First-principles data

Crystal  System  Theory  Remark  RA product [fΩ m²]  Mean reflection coefficient for electrons arriving from the bottom Ru layer [%]  Average reflection probability of electrons arriving from the overlying Ni2Si [%]  Ballistic Landauer conductance per unit area [×10¹⁵ S/m²]
the hcp Ru(0001) / δ-Ni2Si(010) junction  listed from the bottom up, matched at 11:2 surface cells, strained by up to 1.8%, each crystal's close-packed rows turned from the last one's by 1°  PBEsol + Landauer transport  the same calculation in r2SCAN missed its lab check on sharp joins of pure metals; an idealized interface  1.50  76.6  41.4  0.3945